First-principles data

formula & space group & case & theory & calculated energy gap between occupied and unoccupied states [eV] \\
\hline
PtSe & P42/m & neutral Pt vacancy (site 2 of 3), 32-atom cell & GFN1-xTB (tight binding) & 0.000 \\
rhombohedral YSc$_6$InN$_8$ & No. 160 & - & LDA & 0.127 \\
monoclinic Zn$_2$Sn$_2$PSb$_3$ & No. 5 & - & PBEsol & 0.000 \\
orthorhombic K$_2$CdSn & No. 63 & neutral Sn interstitial (Sn$_{i}$), 32-atom simulation cell & PBEsol & 0.000 \\